The removal of one surface atom as SiF(g) on Si(111) with top-site Cl termination (one Cl per top Si atom) and 7.8 F per nm² substituted for Cl (1.15 nm² slab cell) was studied in HSE06//r2SCAN+rVV10 (remark: not checked against measurements; an upper bound), where its removal energy (at the easiest site found, with any ligands taken from the surface) equals 6.03 eV.